Computed values

DFT (r2SCAN) run on amorphous InGaZnO4, O atom (bonded to 1 In, 2 Ga and 1 Zn at 1.92 to 2.15 Å), defect-free, quenched sample 5 (remark: such values missed their lab check; a learned potential made the glass) finished: ¹⁷O NMR quadrupolar coupling parameter C_Q = 1.45 MHz, quadrupolar asymmetry parameter ηQ = 0.58
LAK on r2SCAN geometries run on amorphous In-Ga-Zn oxide (In:Ga:Zn = 5:1:6), O atom (bonded to 2 In and 1 Zn; to 2 In and 2 Zn without the defect; 3.36 Å from the defect) at an O vacancy (charge 0; the missing O was bonded to 1 In and 3 Zn; nearest metals In at 1.5 Å, Zn at 1.5 Å, Zn at 2.4 Å, Zn at 2.9 Å and In at 3.5 Å) (remark: such values missed their lab check; a learned potential made the glass; it may ionize in a larger cell) finished: ¹⁷O NMR quadrupolar coupling parameter C_Q = 2.76 MHz
DFT (r2SCAN) run on amorphous In-Ga-Zn oxide (In:Ga:Zn = 2:3:1), O atom (bonded to 2 In and 2 Ga; 2.58 Å from the defect) at interstitial H (charge -1; as H on metal; nearest metals In at 1.8 Å, Ga at 1.8 Å, Zn at 2.8 Å, Ga at 3.0 Å and In at 3.1 Å) (remark: such values missed their lab check; a learned potential made the glass; usually not the lowest form at this charge) finished: ¹⁷O NMR quadrupolar coupling parameter C_Q = 4.71 MHz, quadrupolar asymmetry parameter ηQ = 0.52
HSE06 on r2SCAN geometries run on a-InGaZnO (In:Ga:Zn = 2:1:1), O atom (bonded to 3 In and 1 Ga; to 4 In without the defect; 2.92 Å from the defect) at an O vacancy holding one H (charge +1; as H on metal; the missing O was bonded to 1 In, 1 Ga and 1 Zn; nearest metals Zn at 1.7 Å, In at 2.1 Å, Ga at 2.5 Å, Ga at 3.0 Å and Zn at 3.6 Å) (remark: such values missed their lab check; a learned potential made the glass; includes a lasting rearrangement of the glass) finished: ¹⁷O NMR quadrupolar coupling parameter C_Q = 3.80 MHz